crystal  system  method  remark  mean bond length ⟨r⟩ of the stretching bonds [Å]
α-cristobalite SiO₂(101) slab bearing 4.9 single silanols (≡Si-OH) per square nanometer of surface  band of the O-H stretch of weakly hydrogen-bonded OH bonded to Si (the higher in wavenumber of 2 such; 2 modes per cell) at the reacting site after the step O-H* + HfCp2Me2 → O-Hf(C5H5)2Me* + CH4, 1.6 nm² supercell  GGA-PBEsol  the product may have lower forms  0.980